First-principles data

Within r2SCAN+rVV10, a 6-atom Re cluster on β-Si3N4(10-10) with 4.5 NH2 and 4.5 NH per nm² (lowest form found, unreacted with the surface) (remark: this method missed its lab check; may include a change of the surface itself; rests on an intact structure that is metastable against reacting with the surface) is found to have a binding energy of one atom to the rest of the adsorbed cluster, relative to an isolated adatom (positive if bound) of 6.79 eV, a splitting energy into 4-atom + 2-atom adsorbed clusters of 7.45 eV and a splitting energy into 3-atom + 3-atom adsorbed clusters of 8.75 eV.
Within PBEsol, a 3-atom Rh cluster on the bare m-WO3(001) surface (minimum-energy configuration found, non-reacted with the surface) (remark: the same calculation in r2SCAN+rVV10 missed its lab check; an atom lies within the surface; the flat form isn't level) is found to have a binding energy of one atom to the rest of the adsorbed cluster, relative to an isolated adatom (positive if bound) of 0.94 eV.
the Zn_5 cluster on Mo(110) with a 1/2 ML (2×1) O overlayer in threefold hollows (minimum-energy configuration found, non-reacted with the surface) was studied in RPBE (remark: the same calculation in r2SCAN+rVV10 missed its lab check; a larger cell may hold a lower, longer shape; rests on an intact structure that is metastable against reacting with the surface; a cluster changed between flat and heaped in this method; the flat form isn't level), where its binding energy of one atom to the rest of the adsorbed cluster, relative to an isolated adatom (positive if bound) equals 0.32 eV.
Within PBEsol, Bi ad-cluster of 4 atoms on Pt(111) (minimum-energy configuration found, non-reacted with the surface) (remark: the same calculation in r2SCAN+rVV10 missed its lab check; a larger cell may hold a lower, longer shape) is found to have a binding energy of one atom to the rest of the adsorbed cluster, relative to an isolated adatom (positive if bound) of -0.38 eV.
Al_6/F-TiN(111) (full F layer on the next N sites) (minimum-energy configuration found, non-reacted with the surface) was studied in PBEsol (remark: the same calculation in r2SCAN+rVV10 missed its lab check; the intact adatom is only metastable; a larger cell may hold a lower, longer shape; rests on an intact structure that is metastable against reacting with the surface; an idealized termination), where its binding energy of one atom to the rest of the adsorbed cluster, relative to an isolated adatom (positive if bound) equals 1.86 eV.
Nb_4 supported on non-terminated Ge(100) with a p(2×2) buckled-dimer structure (minimum-energy configuration found, non-reacted with the surface) was studied in PBEsol (remark: the same calculation in r2SCAN+rVV10 missed its lab check; may include a change of the surface itself; an atom lies within the surface; the program warned about an electronic state; the flat form isn't level), where its binding energy of one atom to the rest of the adsorbed cluster, relative to an isolated adatom (positive if bound) equals 1.01 eV.
Within r2SCAN+rVV10, a 5-atom Rh cluster on bare IrO2(110) (lowest form found, unreacted with the surface) (remark: this method missed its lab check; may include a change of the surface itself; the thin slab distorts) is found to have a binding energy of one atom to the rest of the adsorbed cluster, relative to an isolated adatom (positive if bound) of 1.04 eV.
a cluster of 6 gold atoms on adsorbate-free CoSi2(111) whose surface is a Si-Co-Si trilayer (minimum-energy configuration found, non-reacted with the surface) was studied in RPBE (remark: the same calculation in r2SCAN+rVV10 missed its lab check; a larger cell may hold a lower, longer shape), where its binding energy of one atom to the rest of the adsorbed cluster, relative to an isolated adatom (positive if bound) equals -0.31 eV.